Computed values

α-cristobalite SiO2(101) with 4.9 single silanols per nm², reaction O-H* + B(OiPr)3 → O-B(OiPr)2* + iPrOH (first ligand exchange), 1.63 nm² cell by transition-state theory on HSE06-D3(BJ)//r²SCAN+rVV10 (remark: r2SCAN+rVV10 missed its lab check on barriers) → log10 of the rate constant of crossing the barrier in s⁻¹ (from the adsorbed state, 100 °C) 0.4, log10 of the rate constant of crossing the barrier in s⁻¹ (from the adsorbed state, 200 °C) 2.8, log10 of the rate constant of crossing the barrier in s⁻¹ (from the adsorbed state, 300 °C) 4.3, log10 of the rate constant of crossing the barrier in s⁻¹ (from the adsorbed state, 400 °C) 5.4
H-passivated Ge(110), reaction H* + H* → H2(g) (recombinative desorption) at two top atoms that face each other across a trough (Ge-H and Ge-H), slab model with a 1.36 nm² lateral cell by transition-state theory on r²SCAN+rVV10 (remark: this method missed its lab check on barriers) → log10 of the rate constant of crossing the barrier in s⁻¹ (300 °C) -0.5, log10 of the rate constant of crossing the barrier in s⁻¹ (400 °C) 1.8, log10 of the rate constant of crossing the barrier in s⁻¹ (500 °C) 3.5
non-crystalline Si3N4 with surface concentrations [NH2] = 4.3 nm⁻² and [NH] = 4.3 nm⁻², etch step (*N)3Si(NH2) + HF(g) + H2O(g) → (*N)2SiF(NH2) + *NH + H2O(g) (HF breaking the Si-N back bond, with H2O as the proton's relay), initial coordination shell of the reacting Si: 4 N at 1.72, 1.75, 1.77 and 1.77 Å, scissile bond 1.77 Å, supercell area 1.16 nm² by transition-state theory on r²SCAN+rVV10 (remark: this method missed its lab check on barriers; a higher saddle may lie on the way; a lower path may exist; a proton is already shared or passed in the adsorbed state; its edge-sharing tetrahedra may be unusually reactive; one patch of a glass that a learned potential made; one site of one small amorphous model; the surface is metastable, as it has a lower form) → log10 of the rate constant of crossing the barrier in s⁻¹ (from the adsorbed state, 25 °C) -20.1, log10 of the rate constant of crossing the barrier in s⁻¹ (from the adsorbed state, 250 °C) -5.8, log10 of the rate constant of crossing the barrier in s⁻¹ (from the adsorbed state, 600 °C) 1.8
clean Si(111)-2x2, adatom model, reaction GeH3SiH3(g) → GeH3* + SiH3* (dissociative adsorption; GeH3 goes to the Si adatom and SiH3 to the Si rest atom) at an adatom and the nearest rest atom (bare Si and bare Si), slab model with a 1.54 nm² lateral cell by transition-state theory on HSE06-D3(BJ)//r²SCAN+rVV10 (remark: r2SCAN+rVV10 missed its lab check on barriers) → log10 of the rate constant of crossing the barrier in s⁻¹ (from the adsorbed state, 800 °C) 9.3, log10 of the rate constant of crossing the barrier in s⁻¹ (from the adsorbed state, 1000 °C) 9.6